First-principles data

crystal  space group  system  method  remark  maximum zone-center phonon frequency (no LO-TO splitting) [cm^-1]
VGeAs  I4mm, #107  constrained to the NbGeAs lattice  PET-OMat-S (machine-learned potential)  without LO-TO splitting  217
Mo4W5  P-3m1, #164  constrained to the Ta4W5 lattice  HSE06  without LO-TO splitting  235
BaCa2Zn  P4/mmm, #123  -  HSE06  without LO-TO splitting  148
Ca2Pt3Rh  R-3m  -  HSE06  without LO-TO splitting  236